First-principles data

Calculations on Ca2Cu3Zn8Al6 (space group R-3m) with r²SCAN, from the elastic constants yield a polycrystalline longitudinal sound velocity of 5.65 km s⁻¹, a vt (polycrystal) of 3.37 km s⁻¹ and a θD from the elastic constants Cij of 442 K.
With r²SCAN, from the elastic constants, we obtain for B2O3-II a polycrystalline longitudinal sound velocity of 11.38 km s⁻¹, a vt (polycrystal) of 7.42 km s⁻¹ and a θD from the elastic constants Cij of 1235 K. As measured, B2O3 (amorphous) has a longitudinal speed of sound of 3.47 km/s (290 K) and a Debye temperature of 259 K (from elastic constants, sound velocities). As measured, B2O3 (amorphous, glass) has a transverse speed of sound of 1.933 km/s (ultrasonic).
Calculations on Cs2PbGe (space group P-42c) with r²SCAN, from the elastic constants yield a polycrystalline longitudinal sound velocity of 1.87 km s⁻¹, a vt (polycrystal) of 0.98 km s⁻¹ and a θD from the elastic constants Cij of 90 K.
With r²SCAN, from the elastic constants, we obtain for ScTa3S6 (space group R32) a polycrystalline longitudinal sound velocity of 5.00 km s⁻¹, a vt (polycrystal) of 2.74 km s⁻¹ and a θD from the elastic constants Cij of 333 K.